First-principles data

Hg5CdTe6 (P1), point defect H_i⁰, 24-atom cell
functional: r2SCAN
max. displacement of host atoms: 0.684 Å

CaMg2P2O8 (P-3), (10-11) surface, 3.8 Å film
functional: r2SCAN
CBM depth below vacuum: 2.14 eV